Relaxed structures from a DFT study of Sc at the Σ5 (210)[001] symmetric tilt grain boundary in bcc Mo

They can include metastable forms and reference structures, such as a clean host or a free molecule. Learned potentials proposed many of the starting structures, and made any amorphous part.

A periodic cell (145 Mo and 1 Sc atoms), relaxed in r2SCAN with the first 21 atoms held:
146
Lattice="12.6031 0 0 0 7.0453 0 0 0 26.1918" pbc="T T T"
Mo 9.452 1.679 0
Mo 4.401 1.765 0.131
Mo 6.965 1.769 0.29
Mo 2.405 4.184 1.033
Mo 5.536 4.225 1.046
Mo 8.645 4.182 1.039
Mo 11.814 4.15 1.012
Mo 0.781 6.439 1.406
Mo 10.29 6.401 1.434
Mo 7.126 6.347 1.508
Mo 3.927 6.376 1.476
Mo 11.779 6.347 24.684
Mo 2.375 6.376 24.716
Mo 5.52 6.439 24.786
Mo 8.614 6.401 24.758
Mo 0.765 4.225 25.146
Mo 3.897 4.184 25.158
Mo 7.091 4.15 25.18
Mo 10.26 4.182 25.152
Mo 11.94 1.769 25.902
Mo 1.901 1.765 26.061
Mo 11.821 1.423 2.28
Mo 2.427 1.41 2.37
Mo 8.667 1.394 2.449
Mo 5.533 1.39 2.481
Mo 0.814 3.529 3.033
Mo 10.248 3.529 3.042
Mo 3.975 3.537 3.062
Mo 7.099 3.529 3.079
Mo 2.374 5.669 3.707
Mo 5.531 5.657 3.727
Mo 8.693 5.658 3.724
Mo 11.84 5.672 3.673
Mo 0.802 0.699 4.413
Mo 3.945 0.698 4.436
Mo 7.111 0.694 4.448
Mo 10.275 0.694 4.425
Mo 2.372 2.836 5.145
Mo 11.836 2.839 5.131
Mo 5.528 2.844 5.174
Mo 8.692 2.834 5.162
Mo 0.802 4.937 5.819
Mo 3.947 4.944 5.836
Mo 7.114 4.944 5.843
Mo 10.27 4.937 5.822
Mo 5.525 0.008 6.546
Mo 11.839 0.005 6.533
Mo 2.361 0.007 6.552
Mo 8.707 0.007 6.558
Mo 0.8 2.117 7.241
Mo 10.269 2.116 7.241
Mo 3.945 2.112 7.256
Mo 7.114 2.11 7.253
Mo 2.38 4.225 7.938
Mo 5.531 4.225 7.923
Mo 8.689 4.224 7.93
Mo 11.839 4.23 7.972
Mo 0.818 6.363 8.644
Mo 7.104 6.36 8.647
Mo 10.256 6.367 8.638
Mo 3.955 6.357 8.653
Mo 2.369 1.409 9.383
Mo 5.528 1.408 9.367
Mo 8.692 1.416 9.376
Mo 11.837 1.371 9.402
Mo 0.833 3.491 10.022
Mo 3.978 3.524 10.026
Mo 7.087 3.533 10.016
Mo 10.223 3.504 10.016
Mo 5.531 5.668 10.625
Mo 2.432 5.663 10.718
Mo 8.665 5.673 10.66
Sc 11.847 5.662 10.868
Mo 3.944 0.682 11.627
Mo 7.09 0.707 11.598
Mo 0.858 0.738 11.707
Mo 10.204 0.747 11.675
Mo 5.532 2.846 12.063
Mo 2.411 2.863 12.062
Mo 8.628 2.855 12.063
Mo 11.793 2.851 12.071
Mo 6.956 5.31 12.835
Mo 4.381 5.322 12.978
Mo 9.441 5.316 13.113
Mo 1.891 5.275 13.216
Mo 11.929 5.177 13.503
Mo 3.906 2.889 14.139
Mo 7.084 2.919 14.128
Mo 0.768 2.809 14.15
Mo 10.252 2.832 14.154
Mo 5.518 0.622 14.526
Mo 8.61 0.655 14.545
Mo 2.383 0.679 14.561
Mo 11.775 0.699 14.551
Mo 7.088 5.637 15.399
Mo 3.876 5.648 15.479
Mo 0.778 5.665 15.572
Mo 10.229 5.66 15.551
Mo 2.329 3.517 16.168
Mo 5.489 3.525 16.153
Mo 8.656 3.522 16.158
Mo 11.806 3.512 16.19
Mo 0.769 1.397 16.822
Mo 3.927 1.388 16.806
Mo 7.066 1.383 16.786
Mo 10.213 1.392 16.822
Mo 2.357 6.358 17.541
Mo 5.5 6.355 17.526
Mo 8.63 6.357 17.536
Mo 11.793 6.36 17.546
Mo 7.068 4.218 18.243
Mo 0.773 4.214 18.271
Mo 3.928 4.219 18.251
Mo 10.214 4.218 18.264
Mo 2.353 2.109 18.939
Mo 5.498 2.113 18.938
Mo 8.634 2.113 18.936
Mo 11.791 2.106 18.945
Mo 0.777 0.004 19.646
Mo 3.934 0.004 19.648
Mo 7.063 0.005 19.651
Mo 10.201 0.004 19.65
Mo 11.793 4.946 20.35
Mo 2.355 4.943 20.359
Mo 5.5 4.94 20.367
Mo 8.636 4.941 20.364
Mo 0.77 2.837 21.022
Mo 3.926 2.835 21.048
Mo 10.21 2.836 21.032
Mo 7.065 2.836 21.063
Mo 11.792 0.694 21.742
Mo 2.356 0.697 21.754
Mo 5.498 0.7 21.777
Mo 8.629 0.697 21.765
Mo 0.773 5.655 22.466
Mo 3.927 5.668 22.491
Mo 7.065 5.674 22.516
Mo 10.213 5.658 22.476
Mo 2.331 3.535 23.129
Mo 8.658 3.531 23.146
Mo 11.81 3.527 23.111
Mo 5.491 3.533 23.155
Mo 0.768 1.386 23.717
Mo 10.234 1.397 23.743
Mo 3.875 1.409 23.822
Mo 7.079 1.423 23.915

A slab (145 Mo and 1 Sc atoms), relaxed in r2SCAN with the first 21 atoms held:
146
Lattice="12.6031 0 0 0 7.0453 0 0 0 38.36" pbc="T T F"
Mo 2.376 6.385 17.696
Mo 5.518 6.445 17.735
Mo 8.611 6.407 17.716
Mo 11.773 6.369 17.674
Mo 0.765 4.234 18.107
Mo 3.894 4.19 18.112
Mo 7.087 4.167 18.13
Mo 10.257 4.192 18.113
Mo 11.947 1.785 18.876
Mo 1.913 1.766 19.008
Mo 9.458 1.677 19.153
Mo 4.397 1.759 19.28
Mo 6.964 1.787 19.431
Mo 2.398 4.194 20.187
Mo 5.528 4.236 20.19
Mo 8.638 4.195 20.188
Mo 11.805 4.174 20.171
Mo 0.776 6.447 20.563
Mo 3.915 6.391 20.597
Mo 7.118 6.372 20.633
Mo 10.282 6.41 20.575
Mo 5.481 4.864 6.5
Mo 8.651 4.862 6.497
Mo 0.768 2.693 7.139
Mo 3.972 2.866 7.113
Mo 7.067 2.871 7.06
Mo 10.162 2.869 7.109
Mo 2.329 0.793 7.702
Mo 5.486 0.787 7.721
Mo 8.65 0.787 7.716
Mo 11.809 0.794 7.699
Mo 7.067 5.639 8.32
Mo 3.933 5.658 8.335
Mo 10.203 5.66 8.33
Mo 0.767 5.75 8.42
Mo 2.341 3.554 9.048
Mo 11.796 3.555 9.044
Mo 5.494 3.531 9.12
Mo 8.642 3.531 9.116
Mo 0.768 1.429 9.794
Mo 3.904 1.417 9.778
Mo 7.067 1.399 9.782
Mo 10.232 1.418 9.771
Mo 2.332 6.35 10.459
Mo 5.479 6.351 10.503
Mo 8.656 6.351 10.497
Mo 11.806 6.351 10.455
Mo 0.768 4.241 11.176
Mo 3.912 4.249 11.189
Mo 10.224 4.25 11.18
Mo 7.067 4.251 11.216
Mo 2.347 2.129 11.891
Mo 5.497 2.129 11.915
Mo 8.637 2.128 11.91
Mo 11.792 2.128 11.886
Mo 0.77 0.018 12.575
Mo 3.926 0.022 12.603
Mo 7.066 0.027 12.628
Mo 10.209 0.021 12.59
Mo 2.347 4.964 13.305
Mo 5.496 4.955 13.329
Mo 8.637 4.956 13.322
Mo 11.793 4.965 13.295
Mo 0.768 2.857 13.96
Mo 3.921 2.856 13.999
Mo 7.067 2.851 14.026
Mo 10.214 2.857 13.978
Mo 2.351 0.713 14.714
Mo 5.496 0.711 14.736
Mo 8.633 0.708 14.724
Mo 11.792 0.713 14.699
Mo 0.769 5.675 15.411
Mo 3.923 5.681 15.441
Mo 10.214 5.675 15.427
Mo 7.066 5.686 15.47
Mo 5.485 3.545 16.111
Mo 8.66 3.547 16.102
Mo 2.324 3.555 16.085
Mo 11.808 3.551 16.071
Mo 0.764 1.407 16.666
Mo 10.239 1.411 16.7
Mo 3.874 1.421 16.77
Mo 7.082 1.432 16.865
Mo 11.809 1.436 21.44
Mo 2.417 1.423 21.521
Mo 5.529 1.409 21.631
Mo 8.657 1.415 21.604
Mo 0.803 3.543 22.18
Mo 7.088 3.548 22.227
Mo 3.967 3.559 22.218
Mo 10.235 3.554 22.202
Mo 11.83 5.688 22.834
Mo 2.368 5.683 22.859
Mo 5.523 5.676 22.883
Mo 8.679 5.678 22.871
Mo 0.795 0.716 23.566
Mo 3.94 0.711 23.581
Mo 7.102 0.715 23.606
Mo 10.262 0.709 23.569
Mo 2.37 2.854 24.295
Mo 5.525 2.863 24.336
Mo 8.678 2.859 24.321
Mo 11.829 2.853 24.277
Mo 0.795 4.951 24.96
Mo 3.943 4.967 25.003
Mo 7.102 4.96 24.993
Mo 10.257 4.963 24.992
Mo 2.363 0.026 25.695
Mo 5.522 0.024 25.714
Mo 8.683 0.023 25.707
Mo 11.834 0.026 25.68
Mo 0.797 2.146 26.403
Mo 3.942 2.118 26.397
Mo 7.102 2.131 26.417
Mo 10.258 2.118 26.391
Mo 5.526 4.248 27.12
Mo 8.677 4.247 27.113
Mo 2.369 4.251 27.099
Mo 11.83 4.25 27.091
Mo 7.101 6.339 27.829
Mo 0.797 6.355 27.771
Mo 3.949 6.356 27.845
Mo 10.251 6.355 27.838
Mo 2.371 1.426 28.523
Mo 5.531 1.422 28.53
Mo 8.672 1.421 28.525
Mo 11.828 1.425 28.517
Mo 3.951 3.526 29.176
Mo 10.25 3.525 29.171
Mo 7.101 3.566 29.243
Mo 0.799 3.583 29.253
Mo 2.394 5.669 29.942
Mo 11.807 5.667 29.938
Mo 5.54 5.674 29.954
Mo 8.661 5.673 29.951
Mo 0.799 0.74 30.553
Mo 3.958 0.848 30.632
Mo 7.1 0.768 30.561
Mo 10.243 0.847 30.626
Mo 5.505 2.825 31.211
Mo 8.696 2.823 31.208
Mo 2.374 2.833 31.256
Mo 11.826 2.83 31.254
Mo 3.909 4.828 31.771
Mo 10.292 4.827 31.766
Sc 0.797 5.072 32.213

A slab (145 Mo and 1 Sc atoms), relaxed in r2SCAN with the first 21 atoms held:
146
Lattice="12.6031 0 0 0 7.0453 0 0 0 38.36" pbc="T T F"
Mo 2.376 6.385 17.696
Mo 5.518 6.445 17.735
Mo 8.611 6.407 17.716
Mo 11.773 6.369 17.674
Mo 0.765 4.234 18.107
Mo 3.894 4.19 18.112
Mo 7.087 4.167 18.13
Mo 10.257 4.192 18.113
Mo 11.947 1.785 18.876
Mo 1.913 1.766 19.008
Mo 9.458 1.677 19.153
Mo 4.397 1.759 19.28
Mo 6.964 1.787 19.431
Mo 2.398 4.194 20.187
Mo 5.528 4.236 20.19
Mo 8.638 4.195 20.188
Mo 11.805 4.174 20.171
Mo 0.776 6.447 20.563
Mo 3.915 6.391 20.597
Mo 7.118 6.372 20.633
Mo 10.282 6.41 20.575
Mo 5.484 4.856 6.5
Mo 8.648 4.856 6.497
Sc 0.768 2.959 6.796
Mo 3.979 2.843 7.149
Mo 10.156 2.845 7.145
Mo 7.068 2.86 7.052
Mo 2.388 0.727 7.738
Mo 11.749 0.728 7.734
Mo 5.521 0.773 7.708
Mo 8.615 0.772 7.703
Mo 7.067 5.629 8.331
Mo 3.925 5.682 8.316
Mo 10.211 5.684 8.312
Mo 0.767 5.749 8.432
Mo 5.503 3.509 9.12
Mo 8.632 3.508 9.116
Mo 2.355 3.576 9.074
Mo 11.782 3.578 9.07
Mo 0.767 1.474 9.712
Mo 3.901 1.403 9.786
Mo 7.067 1.398 9.788
Mo 10.235 1.404 9.779
Mo 5.475 6.343 10.502
Mo 8.66 6.343 10.496
Mo 2.328 6.361 10.479
Mo 11.81 6.362 10.475
Mo 0.767 4.25 11.177
Mo 3.902 4.25 11.178
Mo 7.067 4.248 11.222
Mo 10.235 4.251 11.169
Mo 2.343 2.128 11.891
Mo 5.496 2.122 11.919
Mo 8.638 2.121 11.915
Mo 11.795 2.127 11.886
Mo 0.77 0.03 12.564
Mo 3.925 0.016 12.603
Mo 7.065 0.029 12.626
Mo 10.209 0.016 12.59
Mo 2.344 4.961 13.305
Mo 5.497 4.952 13.336
Mo 8.637 4.953 13.329
Mo 11.795 4.961 13.295
Mo 7.067 2.846 14.027
Mo 0.768 2.86 13.957
Mo 3.919 2.855 13.99
Mo 10.216 2.857 13.969
Mo 2.351 0.713 14.714
Mo 5.497 0.709 14.741
Mo 8.631 0.706 14.729
Mo 11.792 0.712 14.699
Mo 0.769 5.678 15.408
Mo 3.924 5.68 15.441
Mo 10.213 5.674 15.427
Mo 7.065 5.681 15.464
Mo 5.487 3.542 16.118
Mo 8.659 3.544 16.109
Mo 2.323 3.556 16.085
Mo 11.809 3.552 16.071
Mo 0.764 1.407 16.666
Mo 10.241 1.412 16.698
Mo 3.874 1.422 16.767
Mo 7.083 1.428 16.86
Mo 11.807 1.436 21.444
Mo 2.417 1.423 21.524
Mo 5.528 1.41 21.632
Mo 8.655 1.415 21.605
Mo 0.802 3.543 22.18
Mo 3.968 3.558 22.211
Mo 7.088 3.55 22.226
Mo 10.233 3.553 22.195
Mo 11.829 5.688 22.835
Mo 2.368 5.683 22.859
Mo 5.521 5.678 22.888
Mo 8.68 5.679 22.877
Mo 0.795 0.712 23.564
Mo 3.939 0.713 23.581
Mo 7.102 0.715 23.604
Mo 10.263 0.711 23.569
Mo 2.37 2.857 24.297
Mo 5.522 2.864 24.341
Mo 8.679 2.86 24.326
Mo 11.828 2.855 24.279
Mo 0.795 4.949 24.959
Mo 3.942 4.965 24.992
Mo 7.101 4.963 24.992
Mo 10.257 4.96 24.981
Mo 2.364 0.03 25.695
Mo 5.521 0.027 25.722
Mo 8.682 0.026 25.714
Mo 11.832 0.03 25.681
Mo 0.796 2.136 26.387
Mo 3.942 2.125 26.401
Mo 7.101 2.133 26.417
Mo 10.257 2.124 26.395
Mo 2.371 4.256 27.1
Mo 5.529 4.256 27.125
Mo 8.672 4.255 27.118
Mo 11.826 4.254 27.092
Mo 0.796 6.349 27.771
Mo 7.1 6.347 27.823
Mo 3.958 6.353 27.829
Mo 10.241 6.352 27.821
Mo 2.376 1.41 28.536
Mo 5.535 1.427 28.535
Mo 8.666 1.426 28.53
Mo 11.822 1.409 28.531
Mo 0.798 3.534 29.182
Mo 3.951 3.528 29.197
Mo 10.248 3.528 29.192
Mo 7.1 3.571 29.246
Mo 2.378 5.657 29.972
Mo 5.527 5.701 29.957
Mo 8.673 5.7 29.953
Mo 11.82 5.656 29.968
Mo 0.797 0.772 30.572
Mo 3.967 0.806 30.61
Mo 7.1 0.769 30.574
Mo 10.231 0.805 30.605
Mo 5.474 2.875 31.192
Mo 8.726 2.874 31.189
Mo 2.351 2.886 31.272
Mo 11.846 2.884 31.269
Mo 3.909 4.894 31.801
Mo 10.29 4.895 31.797
Mo 0.795 4.779 31.854

A slab (145 Mo and 1 Sc atoms), relaxed in r2SCAN with the first 21 atoms held:
146
Lattice="12.6031 0 0 0 7.0453 0 0 0 38.36" pbc="T T F"
Mo 2.376 6.385 17.696
Mo 5.518 6.445 17.735
Mo 8.611 6.407 17.716
Mo 11.773 6.369 17.674
Mo 0.765 4.234 18.107
Mo 3.894 4.19 18.112
Mo 7.087 4.167 18.13
Mo 10.257 4.192 18.113
Mo 11.947 1.785 18.876
Mo 1.913 1.766 19.008
Mo 9.458 1.677 19.153
Mo 4.397 1.759 19.28
Mo 6.964 1.787 19.431
Mo 2.398 4.194 20.187
Mo 5.528 4.236 20.19
Mo 8.638 4.195 20.188
Mo 11.805 4.174 20.171
Mo 0.776 6.447 20.563
Mo 3.915 6.391 20.597
Mo 7.118 6.372 20.633
Mo 10.282 6.41 20.575
Mo 5.481 4.863 6.5
Mo 8.651 4.861 6.497
Mo 0.768 2.692 7.139
Mo 3.972 2.865 7.113
Mo 7.067 2.87 7.06
Mo 10.162 2.868 7.109
Mo 2.329 0.792 7.702
Mo 5.486 0.787 7.721
Mo 8.65 0.786 7.717
Mo 11.809 0.794 7.699
Mo 7.067 5.638 8.32
Mo 3.933 5.657 8.335
Mo 10.203 5.659 8.33
Mo 0.767 5.75 8.42
Mo 2.341 3.553 9.048
Mo 11.796 3.554 9.044
Mo 5.494 3.53 9.12
Mo 8.642 3.53 9.116
Mo 0.768 1.428 9.794
Mo 3.904 1.416 9.778
Mo 7.067 1.398 9.782
Mo 10.232 1.417 9.771
Mo 2.331 6.349 10.459
Mo 5.479 6.35 10.503
Mo 8.656 6.35 10.497
Mo 11.806 6.35 10.455
Mo 0.767 4.24 11.177
Mo 3.912 4.248 11.189
Mo 10.224 4.249 11.18
Mo 7.067 4.25 11.216
Mo 2.347 2.128 11.891
Mo 5.497 2.128 11.915
Mo 8.637 2.127 11.91
Mo 11.792 2.127 11.886
Mo 0.77 0.018 12.575
Mo 3.926 0.021 12.604
Mo 7.066 0.026 12.628
Mo 10.208 0.02 12.59
Mo 2.347 4.963 13.306
Mo 5.496 4.954 13.329
Mo 8.637 4.955 13.322
Mo 11.793 4.964 13.295
Mo 7.067 2.85 14.027
Mo 0.768 2.857 13.96
Mo 3.921 2.854 13.999
Mo 10.214 2.856 13.978
Mo 2.351 0.713 14.714
Mo 5.496 0.71 14.736
Mo 8.633 0.708 14.724
Mo 11.792 0.712 14.699
Mo 0.769 5.675 15.411
Mo 3.923 5.68 15.441
Mo 10.214 5.675 15.427
Mo 7.066 5.685 15.47
Mo 5.486 3.544 16.111
Mo 8.659 3.546 16.102
Mo 2.324 3.554 16.085
Mo 11.808 3.55 16.071
Mo 0.764 1.406 16.666
Mo 10.239 1.411 16.7
Mo 3.875 1.42 16.77
Mo 7.082 1.432 16.865
Mo 11.809 1.437 21.442
Mo 2.416 1.423 21.522
Mo 5.528 1.409 21.631
Mo 8.658 1.414 21.603
Mo 0.802 3.547 22.188
Mo 3.967 3.557 22.215
Mo 7.089 3.552 22.23
Mo 10.235 3.553 22.196
Mo 11.83 5.689 22.835
Mo 2.369 5.684 22.853
Mo 5.52 5.678 22.882
Mo 8.68 5.679 22.876
Mo 0.795 0.713 23.564
Mo 3.94 0.714 23.585
Mo 7.101 0.715 23.602
Mo 10.263 0.714 23.572
Mo 2.37 2.857 24.294
Mo 5.521 2.865 24.334
Mo 8.679 2.857 24.323
Mo 11.828 2.855 24.279
Mo 0.794 4.955 24.971
Mo 3.944 4.965 24.992
Mo 7.103 4.965 25
Mo 10.257 4.961 24.982
Mo 2.367 0.03 25.689
Mo 5.522 0.026 25.712
Mo 8.685 0.022 25.714
Mo 11.832 0.026 25.683
Mo 0.796 2.132 26.389
Mo 3.942 2.127 26.397
Mo 7.104 2.13 26.414
Mo 10.256 2.134 26.405
Mo 8.678 4.249 27.112
Mo 2.368 4.253 27.096
Mo 5.53 4.252 27.122
Mo 11.82 4.25 27.099
Mo 3.954 6.35 27.83
Mo 7.111 6.349 27.828
Mo 0.784 6.351 27.794
Mo 10.246 6.355 27.813
Mo 2.37 1.411 28.533
Mo 5.538 1.421 28.526
Mo 8.673 1.431 28.508
Mo 11.82 1.429 28.521
Mo 0.802 3.535 29.175
Mo 3.949 3.53 29.189
Mo 7.096 3.558 29.242
Mo 10.245 3.567 29.262
Mo 8.651 5.71 29.901
Mo 11.854 5.672 29.942
Mo 2.403 5.652 29.974
Mo 5.522 5.675 29.966
Mo 0.801 0.808 30.583
Mo 3.968 0.807 30.599
Mo 7.102 0.775 30.583
Mo 10.243 0.779 30.578
Mo 8.673 2.738 31.177
Mo 5.478 2.856 31.193
Mo 11.85 2.843 31.27
Mo 2.376 2.874 31.265
Mo 0.771 4.786 31.814
Mo 3.929 4.877 31.801
Sc 10.243 5.066 32.135

A slab (145 Mo and 1 Sc atoms), relaxed in r2SCAN with the first 21 atoms held:
146
Lattice="12.6031 0 0 0 7.0453 0 0 0 38.36" pbc="T T F"
Mo 2.376 6.385 17.696
Mo 5.518 6.445 17.735
Mo 8.611 6.407 17.716
Mo 11.773 6.369 17.674
Mo 0.765 4.234 18.107
Mo 3.894 4.19 18.112
Mo 7.087 4.167 18.13
Mo 10.257 4.192 18.113
Mo 11.947 1.785 18.876
Mo 1.913 1.766 19.008
Mo 9.458 1.677 19.153
Mo 4.397 1.759 19.28
Mo 6.964 1.787 19.431
Mo 2.398 4.194 20.187
Mo 5.528 4.236 20.19
Mo 8.638 4.195 20.188
Mo 11.805 4.174 20.171
Mo 0.776 6.447 20.563
Mo 3.915 6.391 20.597
Mo 7.118 6.372 20.633
Mo 10.282 6.41 20.575
Mo 5.481 4.866 6.5
Mo 8.651 4.864 6.497
Mo 0.768 2.695 7.139
Mo 3.973 2.868 7.113
Mo 7.068 2.872 7.06
Mo 10.162 2.87 7.109
Mo 2.329 0.794 7.702
Mo 5.486 0.789 7.721
Mo 8.65 0.788 7.716
Mo 11.809 0.796 7.699
Mo 7.067 5.641 8.32
Mo 3.933 5.659 8.335
Mo 10.203 5.661 8.33
Mo 0.767 5.752 8.42
Mo 2.341 3.555 9.048
Mo 11.796 3.556 9.044
Mo 5.494 3.532 9.12
Mo 8.642 3.532 9.116
Mo 0.768 1.43 9.794
Mo 3.904 1.418 9.777
Mo 7.067 1.4 9.782
Mo 10.232 1.419 9.771
Mo 2.332 6.351 10.459
Mo 5.479 6.352 10.503
Mo 8.656 6.352 10.497
Mo 11.806 6.352 10.455
Mo 0.768 4.242 11.176
Mo 3.912 4.25 11.189
Mo 7.067 4.252 11.216
Mo 10.225 4.251 11.18
Mo 2.347 2.13 11.891
Mo 5.497 2.13 11.915
Mo 8.637 2.129 11.91
Mo 11.792 2.129 11.886
Mo 0.77 0.019 12.575
Mo 3.926 0.023 12.603
Mo 7.066 0.028 12.628
Mo 10.209 0.022 12.59
Mo 2.347 4.965 13.305
Mo 5.496 4.955 13.329
Mo 8.637 4.957 13.322
Mo 11.793 4.965 13.295
Mo 0.768 2.858 13.96
Mo 3.921 2.856 13.999
Mo 7.067 2.851 14.026
Mo 10.214 2.858 13.978
Mo 2.351 0.714 14.714
Mo 5.496 0.712 14.736
Mo 8.633 0.709 14.724
Mo 11.792 0.713 14.699
Mo 0.769 5.676 15.411
Mo 3.924 5.682 15.441
Mo 10.214 5.675 15.427
Mo 7.066 5.686 15.47
Mo 5.486 3.545 16.11
Mo 8.66 3.547 16.102
Mo 2.324 3.556 16.085
Mo 11.808 3.551 16.071
Mo 0.764 1.407 16.666
Mo 10.239 1.412 16.7
Mo 3.874 1.421 16.77
Mo 7.082 1.432 16.865
Mo 11.81 1.437 21.436
Mo 2.417 1.424 21.518
Mo 5.529 1.409 21.634
Mo 8.656 1.414 21.606
Mo 0.802 3.548 22.184
Mo 3.968 3.558 22.212
Mo 7.088 3.552 22.23
Mo 10.234 3.554 22.196
Mo 11.829 5.692 22.83
Mo 2.369 5.687 22.854
Mo 5.522 5.677 22.889
Mo 8.679 5.678 22.879
Mo 0.795 0.715 23.558
Mo 3.943 0.718 23.591
Mo 7.101 0.716 23.608
Mo 10.259 0.716 23.579
Mo 2.37 2.857 24.287
Mo 5.525 2.86 24.344
Mo 8.676 2.856 24.329
Mo 11.828 2.856 24.269
Mo 0.795 4.959 24.957
Mo 3.945 4.964 24.99
Mo 7.101 4.966 25.005
Mo 10.255 4.959 24.979
Mo 2.366 0.032 25.687
Mo 5.527 0.028 25.729
Mo 8.678 0.027 25.722
Mo 11.829 0.032 25.673
Mo 0.797 2.143 26.377
Mo 3.949 2.133 26.413
Mo 7.101 2.134 26.433
Mo 10.25 2.132 26.407
Mo 2.376 4.258 27.089
Mo 5.536 4.252 27.11
Mo 8.666 4.25 27.104
Mo 11.822 4.256 27.082
Mo 0.796 6.367 27.762
Mo 3.95 6.359 27.812
Mo 10.248 6.358 27.805
Mo 7.1 6.369 27.886
Mo 2.366 1.412 28.527
Mo 5.519 1.439 28.549
Mo 8.682 1.438 28.544
Mo 11.832 1.411 28.522
Mo 0.798 3.551 29.169
Mo 3.946 3.556 29.195
Mo 10.253 3.556 29.19
Mo 7.1 3.527 29.285
Mo 5.458 5.646 29.894
Mo 8.742 5.645 29.889
Mo 2.359 5.669 29.959
Mo 11.84 5.667 29.955
Mo 0.798 0.792 30.569
Mo 3.966 0.829 30.582
Mo 10.233 0.828 30.577
Sc 7.101 0.665 30.994
Mo 5.417 2.992 31.232
Mo 8.783 2.991 31.229
Mo 2.337 2.895 31.254
Mo 11.861 2.893 31.252
Mo 3.9 4.951 31.796
Mo 10.299 4.952 31.792
Mo 0.795 4.794 31.857

A slab (146 Mo and 1 Sc atoms), relaxed in r2SCAN with the first 21 atoms held:
147
Lattice="12.6031 0 0 0 7.0453 0 0 0 38.36" pbc="T T F"
Mo 2.376 6.385 17.696
Mo 5.518 6.445 17.735
Mo 8.611 6.407 17.716
Mo 11.773 6.369 17.674
Mo 0.765 4.234 18.107
Mo 3.894 4.19 18.112
Mo 7.087 4.167 18.13
Mo 10.257 4.192 18.113
Mo 11.947 1.785 18.876
Mo 1.913 1.766 19.008
Mo 9.458 1.677 19.153
Mo 4.397 1.759 19.28
Mo 6.964 1.787 19.431
Mo 2.398 4.194 20.187
Mo 5.528 4.236 20.19
Mo 8.638 4.195 20.188
Mo 11.805 4.174 20.171
Mo 0.776 6.447 20.563
Mo 3.915 6.391 20.597
Mo 7.118 6.372 20.633
Mo 10.282 6.41 20.575
Sc 2.336 5.063 6.163
Mo 5.471 4.783 6.486
Mo 8.626 4.874 6.503
Mo 3.944 2.842 7.029
Mo 7.072 2.869 7.038
Mo 0.764 2.737 7.121
Mo 10.173 2.852 7.109
Mo 2.335 0.777 7.713
Mo 5.495 0.807 7.717
Mo 8.664 0.803 7.707
Mo 11.797 0.773 7.717
Mo 7.097 5.646 8.33
Mo 10.217 5.67 8.338
Mo 0.741 5.709 8.396
Mo 3.947 5.671 8.355
Mo 2.336 3.564 9.031
Mo 5.497 3.532 9.125
Mo 8.644 3.526 9.117
Mo 11.789 3.555 9.058
Mo 0.761 1.43 9.786
Mo 3.912 1.428 9.773
Mo 7.066 1.406 9.772
Mo 10.229 1.417 9.779
Mo 5.481 6.347 10.504
Mo 8.649 6.345 10.478
Mo 11.804 6.346 10.471
Mo 2.337 6.354 10.478
Mo 0.767 4.247 11.182
Mo 3.914 4.249 11.193
Mo 7.064 4.248 11.211
Mo 10.222 4.247 11.185
Mo 2.348 2.132 11.888
Mo 5.494 2.129 11.909
Mo 8.638 2.123 11.909
Mo 11.795 2.127 11.886
Mo 0.772 0.021 12.578
Mo 3.927 0.023 12.601
Mo 7.066 0.027 12.625
Mo 10.212 0.022 12.596
Mo 2.348 4.963 13.306
Mo 5.494 4.951 13.328
Mo 8.639 4.956 13.319
Mo 11.794 4.962 13.3
Mo 0.767 2.858 13.961
Mo 3.92 2.854 14.001
Mo 7.066 2.853 14.026
Mo 10.213 2.858 13.982
Mo 2.35 0.714 14.713
Mo 5.496 0.71 14.735
Mo 8.632 0.709 14.727
Mo 11.791 0.713 14.699
Mo 0.769 5.675 15.413
Mo 3.923 5.681 15.439
Mo 10.212 5.677 15.429
Mo 7.066 5.686 15.472
Mo 5.487 3.544 16.111
Mo 8.659 3.548 16.102
Mo 11.808 3.55 16.072
Mo 2.324 3.555 16.086
Mo 0.764 1.405 16.669
Mo 10.239 1.412 16.7
Mo 3.875 1.42 16.77
Mo 7.083 1.433 16.864
Mo 11.807 1.436 21.444
Mo 2.417 1.423 21.524
Mo 5.528 1.41 21.633
Mo 8.655 1.415 21.605
Mo 0.802 3.543 22.18
Mo 3.967 3.557 22.212
Mo 7.088 3.55 22.226
Mo 10.234 3.552 22.195
Mo 11.829 5.687 22.835
Mo 2.368 5.683 22.859
Mo 5.521 5.677 22.887
Mo 8.68 5.679 22.877
Mo 0.795 0.712 23.564
Mo 3.939 0.713 23.582
Mo 7.102 0.715 23.604
Mo 10.263 0.71 23.569
Mo 2.369 2.856 24.297
Mo 5.522 2.864 24.341
Mo 8.679 2.86 24.326
Mo 11.828 2.855 24.279
Mo 0.795 4.948 24.96
Mo 3.942 4.965 24.992
Mo 7.101 4.963 24.993
Mo 10.257 4.959 24.981
Mo 2.364 0.03 25.695
Mo 5.521 0.027 25.722
Mo 8.682 0.025 25.715
Mo 11.832 0.03 25.681
Mo 0.796 2.135 26.387
Mo 3.942 2.124 26.401
Mo 7.101 2.133 26.417
Mo 10.257 2.124 26.395
Mo 2.371 4.255 27.1
Mo 5.529 4.255 27.125
Mo 8.672 4.254 27.118
Mo 11.826 4.253 27.092
Mo 0.796 6.348 27.771
Mo 7.1 6.347 27.824
Mo 3.958 6.353 27.829
Mo 10.241 6.351 27.822
Mo 2.376 1.409 28.537
Mo 5.535 1.427 28.535
Mo 8.666 1.426 28.53
Mo 11.822 1.408 28.531
Mo 0.798 3.533 29.183
Mo 3.951 3.528 29.197
Mo 10.248 3.527 29.192
Mo 7.1 3.57 29.246
Mo 2.378 5.657 29.972
Mo 5.527 5.7 29.957
Mo 8.673 5.699 29.953
Mo 11.82 5.655 29.968
Mo 0.797 0.772 30.572
Mo 3.967 0.806 30.61
Mo 7.1 0.768 30.575
Mo 10.231 0.805 30.605
Mo 5.474 2.875 31.192
Mo 8.726 2.873 31.19
Mo 2.351 2.885 31.272
Mo 11.846 2.883 31.269
Mo 3.909 4.894 31.801
Mo 10.29 4.894 31.797
Mo 0.795 4.778 31.854
